First-principles data

A Ga atom (bonded to 4 O at 1.81 to 1.87 Å) (the 3rd highest in coupling of 3 such) in amorphous Ga-Zn-O with Ga:Zn = 5:1 (quenched sample no. 5, free of defects) was studied in DFT-r2SCAN (remark: such values missed their lab check; a learned potential made the glass), where its nuclear quadrupole coupling constant C_Q of ⁷¹Ga equals -15.5 MHz and its asymmetry parameter η of the electric field gradient tensor equals 0.61. Within HSE06 on r²SCAN geometries, a Ga atom (bonded to 4 O; 3.07 Å from the defect) (the lower in coupling of 2 such) at an O vacancy (charge +2; the missing O was bonded to 2 Ga and 1 Zn; nearest metals Ga at 1.8 Å, Zn at 2.3 Å, Ga at 2.4 Å, Ga at 3.1 Å and Ga at 3.1 Å) in amorphous Ga-Zn oxide (Ga:Zn = 2:1) (remark: such values missed their lab check; a learned potential made the glass) is found to have a nuclear quadrupole coupling constant C_Q of ⁷¹Ga of -12.0 MHz. Within HSE06 on r²SCAN geometries, a Ga atom (with a share of the trapped electrons; neighbours O at 1.94, 1.99 and 2.13 Å; nearest metal Ga at 2.92 Å; 1.89 Å from the defect) at an O vacancy (charge 0; the missing O was bonded to 3 Ga; nearest metals Ga at 1.9 Å, Ga at 2.2 Å, Ga at 2.4 Å, Ga at 2.6 Å and Ga at 3.9 Å) in amorphous In-Ga-O with In:Ga = 1:5 (remark: such values missed their lab check; a learned potential made the glass; the sign means little, as η is near 1) is found to have a nuclear quadrupole coupling constant C_Q of ⁷¹Ga of -27.5 MHz and an asymmetry parameter η of the electric field gradient tensor of 0.96.